Calculated properties

Task: estimate the QSGW with the vertex result for cotunnite-type PbBr2 [Pnma] (on the r2SCAN+rVV10 structure).
Answer: computed minimum direct energy gap 5.33 eV
In the lab, it shows a band gap of 4.23 eV (from exciton spectrum).

Task: estimate the mBJ result for ErBiW2O9 [Pnma] (at the r2SCAN geometry) (remark: 4f levels left out).
Answer: computed minimum direct energy gap 4.04 eV

Q: What does DFT (PBEsol) give for dicalcium germanide [Pnma]?
A: The computed minimum direct energy gap is 0.21 eV.

Task: estimate the SCAN result for rutile zinc(II) fluoride.
Answer: computed minimum direct energy gap 4.17 eV
When it is measured, the band gap is 7.0 eV.

Task: estimate the r2SCAN meta-GGA result for KAg2PS4 [I-42m].
Answer: computed minimum direct energy gap 2.05 eV

Task: estimate the DFT (PBE) result for Cs3Nb2AsSe11 [Cc].
Answer: computed minimum direct energy gap 1.25 eV

Q: What does G0W0 from r2SCAN give for antimony telluride iodide [C2/m] (after r2SCAN+rVV10 structural relaxation)?
A: The computed minimum direct energy gap is 1.80 eV.

Q: What does HSE06 hybrid DFT give for CsDyCdSe3 [Cmcm] (remark: 4f levels left out)?
A: The computed minimum direct energy gap is 3.07 eV.
Measurements on CsDyCdSe3 (Cmcm) find a band gap of 2.51 eV (single crystal, (001) face).